First-principles data

- AlAs4CuGe2 [#82]: DFT-HSE06 volume 22.2 Å³/atom